Calculated properties

r2SCAN predicts that ordered Nb$_3$In$_{0.75}$Ga$_{0.25}$ (Pmmm, orthorhombic) has a resistivity times mean free path along worst axis of 12.8 ×10⁻¹⁶ Ω m². r2SCAN predicts that BaMgSi (P4/nmm, tetragonal) has a resistivity times mean free path along worst axis of 274 ×10⁻¹⁶ Ω m².